Compound & Symmetry & Theory & Result \\
\hline
potassium molybdenum oxide (K$_2$Mo$_2$O$_7$) & P$\bar{1}$ & r²SCAN & energy above the convex hull 0.0 meV atom⁻¹; crystal binding energy relative to isolated atoms 5.24 eV/atom; D$_{calc}$ 3.61 g/cm³ \\
Ag3CuCl4 & I-42m & r2SCAN+rVV10 & energy above the convex hull 64 meV atom⁻¹; crystal binding energy relative to isolated atoms 2.96 eV/atom; D$_{calc}$ 5.30 g/cm³ \\
C$_{18}$H$_{10}$F$_4$I$_2$OS & P$\bar{1}$ & r2SCAN+rVV10 & energy above the convex hull 320 meV atom⁻¹; crystal binding energy relative to isolated atoms 5.03 eV/atom; D$_{calc}$ 2.24 g/cm³; spin-orbit-corrected formation energy per atom -0.186 eV/atom \\
UCl3F & C2/m & r2SCAN+rVV10 & energy above the convex hull 23 meV atom⁻¹; crystal binding energy relative to isolated atoms 4.80 eV/atom; D$_{calc}$ 5.17 g/cm³; spin-orbit-corrected formation energy per atom -2.638 eV/atom \\